{"formula": "C₆H₆F₄N₂O₃", "sg": "P2₁", "xc": "r2SCAN+rVV10 shifted to the HSE06 gap", "refractive index at 589 nm (at 20° from c)": 1.44, "refractive index at 589 nm (along b)": 1.72, "refractive index at 589 nm (at 32° from a)": 1.73}
{"formula": "MgCl₂·10H₂O", "sg": "C2/m", "xc": "r2SCAN+rVV10 shifted to the HSE06 gap", "refractive index at 589 nm (perpendicular to the bc plane)": 1.53, "refractive index at 589 nm (along c)": 1.54, "refractive index at 589 nm (along b)": 1.56}
{"formula": "RhIBr2", "sg": "C2/m", "xc": "r2SCAN+rVV10 shifted to the HSE06 gap", "refractive index at 589 nm (at 7° from c)": 2.78, "refractive index at 589 nm (nearly perpendicular to the bc plane)": 3.07, "refractive index at 589 nm (along b)": 3.14}
{"formula": "SrCr2PaO8", "sg": "I-4m2", "xc": "r2SCAN+U shifted to the HSE06 gap", "refractive index at 589 nm (across c)": 2.19, "refractive index at 589 nm (along c)": 2.35}